First-principles data

crystal, system, theory, remark, minimum adsorbate–surface O–Si distance [Å]
Ru(acac)3 adsorbed on Ru(0001) precovered with 15.7 Si per nm², "1.59 nm² cell, acac: acetylacetonate", rev-vdW-DF2, the search may have missed a lower arrangement of the layer, 1.76